r²SCAN+rVV10 run on hydroxylated monoclinic HfO2(001), with 7.6 bridging OH per nm², after adsorbing 1.9 HF per nm², 1.05 nm² cell (remark: from a provisional projection) finished: baseline mean ICOHP per surviving O–Hf back bond, prior to modification, surface O that goes on to bond 1 added H = -6.67 eV, avg. ICOHP (O–Hf back bonds, intact), after modification, surface O bound to 1 added H = -4.26 eV